* SnGe3 (C2): BEEF-vdW (remark: doubtful: it includes the strain energy of another functional's geometry) formation energy 0.0 eV per atom
* orthorhombic Nb$_{2}$S$_{8}$TaW (Pmm2), Br incorporated on the S sublattice (Br$_{S}$) (next to 1 Nb and 2 Ta), on 1 of 16 sublattice sites: r2SCAN+D3(BJ) lattice constant a 3.297 Å, lattice constant b 12.35 Å, lattice constant c 5.720 Å, mean distance from the doped site to its 3 nearest neighbours 2.688 Å, change in volume per atom 1.204 %
* tetragonal AlAu$_{5}$Zn$_{4}$ (P4/mmm), (110) surface plane, 6.7-Å-thick slab: r2SCAN (remark: doubtful) density of states within about 0.2 eV of the Fermi level 0.278 states/eV per atom
* monoclinic CaMgO$_{4}$ (P2$_{1}$/c): TASK (remark: doubtful) electron effective mass 2.57 electron masses
* orthorhombic AlAs$_{3}$B$_{3}$N (Amm2): r2SCAN volume 13 Å³ per atom
* cubic GaMnRh$_{2}$ (Fm$\bar{3}$m), (110) surface plane, 10.6-Å-thick slab: r2SCAN+rVV10 density of states within about 0.2 eV of the Fermi level 0.576 states/eV per atom, spin polarisation near the Fermi level 45.68 %, largest spin moment on one atom 4.188 μB
* orthorhombic F$_{2}$OV (Imm2), ultrathin sheet, 3 ML: r2SCAN+D3(BJ) largest spin moment on one atom 1.080 μB
* rhombohedral Cd$_{3}$MgSeTe$_{3}$ (R3m), neutral missing Te atom (V$_{Te}$) (site 2 of 3), 32-atom simulation cell: HSE06 calculated widest gap near the Fermi level 1.722 eV, calculated gap between filled and empty levels 1.722 eV
* BiRhF6 (R-3): r2SCAN+rVV10 calculated widest gap near the Fermi level 2.045 eV, calculated gap between filled and empty levels 2.045 eV
* tetragonal La$_{2}$P$_{4}$Rh$_{3}$Zn (P$\bar{4}$m2): PBEsol density of states within about 0.4 eV of the Fermi level 0.363 states/eV per atom
* W2B (I4/mcm), Ga substituting for B, 1 in 8: LDA density of states within about 0.4 eV of the Fermi level 0.555 states/eV per atom
* AgAl (I4mm), neutral Ag vacancy (site 4 of 4), 24-atom cell, Al-rich: PBEsol formation energy 0.7 eV
* tetragonal AgIn$_{2}$Sn$_{2}$ (I4mm): PBEsol (remark: without LO-TO splitting) highest zone-center phonon 112 cm⁻¹
* VNi2Ga (P4/mmm), (110) surface, 7.4 Å film: LDA work function 4.6 eV
* tetragonal SeTa$_{2}$ (P4/nmm), Pt incorporated on the Ta sublattice (Pt$_{Ta}$) (13-fold site), on 1 of 16 sublattice sites: r2SCAN-L (remark: doubtful: it includes the strain energy of another functional's geometry) substitution energy -0.2 eV
* NiS$_{2}$, (100) surface slab, around 9 Å in thickness: BLYP density of states within about 0.2 eV of the Fermi level 0.730 states/eV per atom